La3Pt2Ge2 [Immm] | r²SCAN+D3(BJ)+SOC | density of states within about 0.4 eV of the Fermi level: 0.719 states/eV per atom